Computed values

1T-SnS₂; DFT-LDA (remark: doubtful: it includes the strain energy of another functional's geometry); formation energy: -0.50 eV atom⁻¹; vs experiment: formation enthalpy -0.5783 eV/atom (298 K)
Co₃Ge₂ (cobalt germanide) [P6̄m2, hexagonal]; DFT (PBE) (remark: doubtful: it includes the strain energy of another functional's geometry); formation energy: -0.10 eV atom⁻¹